| crystal | system | theory | remark | result |
|---|---|---|---|---|
| O vacancy with added 2 F near the interface of orthorhombic Hf0.5Zr0.5O2(100) on amorphous SiO2 | 0.7 Å into the orthorhombic Hf0.5Zr0.5O2 from interface 1 | DFT-r2SCAN | one site in one model; not checked against measurements | passivation reaction energy (negative if exothermic) exchanging atoms with F2 molecules (Fermi level at mid-gap of orthorhombic Hf0.5Zr0.5O2) -7.07 eV; passivation reaction energy (negative if exothermic) from 2 HF, releasing H2 (Fermi level at mid-gap of orthorhombic Hf0.5Zr0.5O2) -1.44 eV |
| bare RuAl(110) | surface Ru atom (bonded to H, 6 Al and 4 Ru; level with the adsorbate-free surface's top heavy atom; one of 2 alike) beside intact adsorbed Zr(NMe2)4, coverage 1.00 per nm² | r²SCAN on r²SCAN+rVV10 geometries | - | Q_Bader of Ru (ground state) -1.77 e; Bader charge of Ru with the core hole (hole charge included) -1.60 e |